DFT results

When F on O's site in TiO2(B) (C2/m) (site 4i at 0.13 0 0.5) is calculated with r²SCAN with HSE06 band edges (remark: further charges may be stable), the no. of unpaired e⁻ (charge +1) is 0.00 and the no. of unpaired e⁻ (charge 0) is 1. We ran r²SCAN with HSE06 band edges on Pt_i in sodium platinum selenide Na2PtSe2 (Cmc21) (remark: further charges may be stable) and found that its no. of unpaired e⁻ (charge +2) is 0.00, its no. of unpaired e⁻ (charge +1) is 1 and its no. of unpaired e⁻ (charge 0) is 0.00. We ran r²SCAN with HSE06 band edges on V_C in C2LiO2 (C2/m) (site 4i at 0.36 0 0.33) and found that its no. of unpaired e⁻ (charge +1) is 1, its no. of unpaired e⁻ (charge 0) is 0.00 and its no. of unpaired e⁻ (charge -1) is 1. We ran r²SCAN with HSE06 band edges on F_O in barium tin oxide Ba2Sn3O8 (C2/m) (site 4i at 0.4 0 0.52) and found that its no. of unpaired e⁻ (charge +1) is 0.00, its no. of unpaired e⁻ (charge 0) is 1 and its no. of unpaired e⁻ (charge -1) is 0.00. When Cu_i in magnesium oxide MgO (Fm-3m) is calculated with r²SCAN with HSE06 band edges (remark: further charges may be stable), the no. of unpaired e⁻ (charge +2) is 1, the no. of unpaired e⁻ (charge +1) is 0.00 and the no. of unpaired e⁻ (charge 0) is 1. When Li on Sr's site in rock-salt SrS (Fm-3m) is calculated with r²SCAN+rVV10 with HSE06 band edges, the no. of unpaired e⁻ (charge +1) is 0.00, the no. of unpaired e⁻ (charge 0) is 1 and the no. of unpaired e⁻ (charge -1) is 0.00. We ran r²SCAN with HSE06 band edges on N_O in barium oxide BaO2 (C2/c) and found that its no. of unpaired e⁻ (charge +1) is 0.00, its no. of unpaired e⁻ (charge 0) is 1 and its no. of unpaired e⁻ (charge -1) is 0.00. We ran r²SCAN+rVV10 with HSE06 band edges on S vacancy in Rb2GeS3 (C2/m) (site 4i at 0.39 0 0.59) (remark: further charges may be stable) and found that its no. of unpaired e⁻ (charge +2) is 0.00, its no. of unpaired e⁻ (charge +1) is 1 and its no. of unpaired e⁻ (charge 0) is 0.00. We ran r²SCAN with HSE06 band edges on W_Ta in calcium tantalum oxide Ca2Ta2O7 (C2/m) and found that its no. of unpaired e⁻ (charge +1) is 0.00, its no. of unpaired e⁻ (charge 0) is 1, its no. of unpaired e⁻ (charge -1) is 0.00 and its no. of unpaired e⁻ (charge -2) is 1. We ran r²SCAN with HSE06 band edges on C_O in AgO4PZn (P21) (site 2a at 0.33 0.47 0.16) and found that its no. of unpaired e⁻ (charge +2) is 0.00, its no. of unpaired e⁻ (charge +1) is 1, its no. of unpaired e⁻ (charge 0) is 2, its no. of unpaired e⁻ (charge -1) is 1 and its no. of unpaired e⁻ (charge -2) is 0.00. When As on Te's site in In2TeSe4 (I4/m) is calculated with r²SCAN+rVV10 with HSE06 band edges, the no. of unpaired e⁻ (charge +1) is 0.00, the no. of unpaired e⁻ (charge 0) is 1 and the no. of unpaired e⁻ (charge -1) is 0.00. When O_i in beta-K2SO4-type Ba2O4Si is calculated with r²SCAN with HSE06 band edges (remark: further charges may be stable), the no. of unpaired e⁻ (charge +1) is 1, the no. of unpaired e⁻ (charge 0) is 0.00 and the no. of unpaired e⁻ (charge -2) is 0.00.